formula, space group, system, lab value, functional, remark, result
TiBi2, Fddd, "(001) surface, slab: large", -, r2SCAN, -, meta-GGA (r2SCAN) adsorption energy for *H -0.43 eV; meta-GGA (r2SCAN) adsorption energy for *N -1.38 eV; hydrogen adsorption energy minus nitrogen adsorption energy with the r2SCAN meta-GGA functional 0.96 eV
In3Zr6N4, P-6m2, -, -, r2SCAN, -, shear elastic modulus 79 GPa; Young's modulus E 201 GPa
ilmenite CdSnO3, "R-3, no. 148", start: r²SCAN, band gap 3.07 eV (ilmenite), G₀W₀@r2SCAN, -, smallest direct quasiparticle gap from G0W0 on top of r2SCAN 3.24 eV; difference between the direct and fundamental band gaps (G0W0 from r2SCAN) 0.11 eV
Pt2GeSi, "Pmn21, no. 31", "(101) surface plane, sites: 2", -, "RPA, on RPBE's structures", -, hydrogen adsorption energy in the random phase approximation -0.68 eV; E_ads^RPA(CO) -0.21 eV; RPA adsorption energy of H relative to that of CO -0.48 eV
Ru2Ir3Sb5Te5, "Pc, no. 7", -, -, r2SCAN+rVV10, -, formation energy -0.42 eV atom⁻¹
Be3AsN, "Pm-3m, no. 221", -, -, HSE06, -, computed Eg 1.39 eV
YAlS3, C2/c, -, -, r2SCAN+rVV10, -, density 3.15 g/cm3; signed distance to the hull of all other phases (positive above) 29 meV per atom; crystal binding energy relative to isolated atoms 5.29 eV atom⁻¹
K4Bi3SbO12, R-3, -, -, r2SCAN, -, density 5.46 g/cm3; signed distance to the hull of all other phases (positive above) 2 meV per atom; crystal binding energy relative to isolated atoms 3.76 eV atom⁻¹
BaMg2Bi2, "P-3m1, no. 164", -, -, r2SCAN, -, "computed smallest direct band-gap energy Eg,dir 1.08 eV"
melilite-type Sr2MnSi2O7, -, -, -, r2SCAN+U, -, formation energy -3.14 eV atom⁻¹
Sc3Co2Al, "Fd-3m, no. 227", -, -, r2SCAN, -, bulk modulus B0 79 GPa
Na2Zn11S12, "P42/nmc, no. 137", -, -, r2SCAN+rVV10, -, formation energy -1.00 eV atom⁻¹
Li2Pb3Cl8, "C2/m, no. 12", -, -, HSEsol, -, "computed smallest direct band-gap energy Eg,dir 4.22 eV; computed band gap including spin-orbit coupling 3.74 eV; density 4.19 g/cm3; signed distance to the hull of all other phases (positive above) 59 meV per atom"
Ag2ZnO2, P41212, -, -, HSE06, -, "computed smallest direct band-gap energy Eg,dir 1.29 eV; computed band gap including spin-orbit coupling 1.27 eV; density 7.22 g/cm3; signed distance to the hull of all other phases (positive above) 50 meV per atom"
In2Ge2S5, "P-3m1, no. 164", -, -, HSE06, -, computed Eg 0.89 eV
CsTa7Mo2N10, "P-6m2, no. 187", -, -, r2SCAN+rVV10, -, net magnetic moment μ 0.00 μ_B/atom
CuGa2O3(OH), P21/c, -, -, r2SCAN+D4, -, formation energy -1.64 eV atom⁻¹
Ag2ZnSiO4, Pc, "neutral O vacancy, O-rich", -, r2SCAN, -, ΔEf 3.71 eV
LuSc3O6, R3, -, -, HSE06, -, "computed smallest direct band-gap energy Eg,dir 6.29 eV"
K3SbO, P3m1, (0001) surface, -, r2SCAN+rVV10, -, E_surf 0.16 J/m2
Rb2HgI2Cl2, "P21/m, no. 11", -, -, r2SCAN+rVV10, -, formation energy -1.45 eV atom⁻¹
GdBiV6O18, P1, -, -, HSE06, -, "computed smallest direct band-gap energy Eg,dir 3.97 eV"
L12-ordered Cu3Ag, -, (110) surface plane, -, r2SCAN+rVV10, -, E_surf 1.77 J/m2
LiCaAs, "P4/nmm, no. 129", -, -, r2SCAN+rVV10, -, formation energy -1.22 eV atom⁻¹
La3IrC4, "C2/m, no. 12", (20-1) surface plane, -, r2SCAN+rVV10, -, E_surf 1.29 J/m2
Y5Ge4Se14, "C2/m, no. 12", -, -, r2SCAN, -, cell volume per atom 29.0 Å^3/atom
A15 Nb3Ge, -, (321) surface plane, -, r2SCAN, -, E_surf 2.09 J/m2
HoGaO3, "Ia-3, no. 206", (100) surface plane, -, r2SCAN, may be polar, E_surf 1.98 J/m2
Be7HgPo4Te4, "C2, no. 5", -, -, HSE06, -, computed Eg 2.29 eV
LiCd2GaO4, "Pc, no. 7", -, -, HSE06, -, "computed smallest direct band-gap energy Eg,dir 2.71 eV; computed band gap including spin-orbit coupling 2.70 eV"
BaHfAs2, "R-3m, no. 166", (10-14) surface plane, -, r2SCAN+rVV10, -, work function φ 3.51 eV
YPt8, I4/mmm, -, -, r2SCAN, -, net magnetic moment μ 0.00 μ_B/atom